C12H20CoN2O12 (C2/m), at 2 GPa; rVV10; longest distance from C to its first shell of neighbours: 1.500 Å; change in volume: -7.867 %